a missing In atom near the interface of Al2O3 on In0.5Ga0.5As(001) terminated by cations (in the In0.5Ga0.5As slab, 0.3 Å away from its lower cation-terminated (001) boundary with Al2O3 (interface no. 2), bonded neighbours 2 As and 3 O) was studied in HSE06 (remark: one site in one model; one charge is only metastable; the defect moves or rebonds away from this site; includes a wider rearrangement of the stack; not converged with the cell's size; this method missed its lab check), where its thermodynamic charge transition level ε(+2/+1) referenced to the In0.5Ga0.5As valence band maximum equals -0.66 eV, its E_C − E_t (+2/+1, In0.5Ga0.5As) equals 1.18 eV, its thermodynamic charge-state transition energy (+2/+1) measured from the valence band top of amorphous Al2O3 equals 1.27 eV, its energy from the +2/+1 transition level up to the amorphous Al2O3 CBM equals 4.17 eV, its thermodynamic charge transition level ε(+1/0) referenced to the In0.5Ga0.5As valence band maximum equals 0.82 eV and its E_C − E_t (+1/0, In0.5Ga0.5As) equals -0.30 eV.